Computed values

HSE06 predicts that In substituting for Ca in SrCa2O3 (P-3m1) (1 in 8) has a theoretical largest E<sub>g</sub> near the Fermi energy of 2.749 eV, a theoretical gap between the highest occupied and lowest unoccupied levels of 0.610 eV, a cell spin magnetic moment of 1 μ_B and a maximum spin magnetic moment on a single atom of 0.378 μ_B. BLYP gives a neutral Sr monovacancy (V<sub>Sr</sub>) in SrCa<sub>2</sub>Pt (Pnma) (32-site supercell, all Δμ = 0 relative to the elemental phases) (remark: doubtful: it includes the strain energy of another functional's geometry) a formation energy E<sub>f</sub> of 1.51 eV. r2SCAN gives a Co<sub>2</sub>AuCuSn<sub>4</sub>(10-10) slab (P-3m1) (10.5 Å thick layer) a work function Φ of 4.40 eV. LDA predicts that Al incorporated on the vanadium sublattice (Al<sub>V</sub>) (site 1 of 3) in TiV<sub>3</sub>O<sub>8</sub> (P1) (1-in-9 replacement) has an electronic density of states near the Fermi level (within about 0.4 eV) of 0.389 states/eV per atom, a spin polarization P close to the Fermi level of 77.25 %, a cell spin magnetic moment of 6.999 μ_B and a maximum spin magnetic moment on a single atom of 1.127 μ_B. PBEsol predicts that a CoPtCu<sub>4</sub>(10-10) slab (P-3m1) (9.0 Å thick layer) has a work function Φ of 4.89 eV. HSE06 gives a neutral O interstitial in SrPt3Si2 (P63/mmc) (36-atom cell, from the pure elements) (remark: doubtful: it includes the strain energy of another functional's geometry) a formation energy E<sub>f</sub> of -3.00 eV. PBEsol gives Y<sub>4</sub>ScS<sub>5</sub> (I4/mmm) an electronic density of states near the Fermi level (within about 0.4 eV) of 0.467 states/eV per atom. HSE06 predicts that Cu incorporated on the Pd sublattice (Cu<sub>Pd</sub>) in Mg<sub>5</sub>PdZn<sub>2</sub> (Fmmm) (1-in-4 replacement) (remark: doubtful) has an electronic density of states near the Fermi level (within about 0.4 eV) of 0.271 states/eV per atom. MS1 predicts that a neutral Cu interstitial (Cu<sub>i</sub>) in NbCuSe<sub>2</sub> (P6<sub>3</sub>mc) (cell size N<sub>atoms</sub> = 32) has an electronic density of states near the Fermi level (within about 0.4 eV) of 0.222 states/eV per atom. r²SCAN+D3(BJ) predicts that a nanosheet of manganese(II) fluorosulfate (MnS<sub>2</sub>O<sub>6</sub>F<sub>2</sub>) (P-3) (number of layers: 3) has a cleaving energy of 0.18 J m-2. WC gives the (10-10) surface of Rb2AgCoCl6 (P-3m1) (5.9 Å film) an E<sub>vac</sub> − E<sub>VBM</sub> of 4.56 eV. r2SCAN gives a neutral La-on-Mn antisite defect (La<sub>Mn</sub>) in LaMnIn<sub>5</sub> (P4/mmm) (cell size N<sub>atoms</sub> = 28) an average outward movement of the atoms coordinating the defect site of 0.203 angstrom and a maximum displacement of a host atom from its unrelaxed position of 0.203 angstrom. PBEsol gives As substituting for O (next to 1 Cu) in a sheet of Sn3CuO4 (6.25% As) (remark: doubtful) a work function Φ of 4.77 eV. HSE06 gives a MgCdTe<sub>2</sub>(11-20) slab (R3m) (9.2 Å thick layer) an E<sub>vac</sub> − E<sub>CBM</sub> of 3.36 eV. rVV10 predicts that a sheet of orthorhombic CdSnSCl₂ (Cmcm) (2-layer-thick film) has an electron band mass of 0.52 m_0. HSE06 gives the (110) surface of Co5GaAl4 (P4/mmm) (8.0 Å film) (remark: doubtful: it includes the strain energy of another functional's geometry) a surface energy γ of 2.36 J m-2.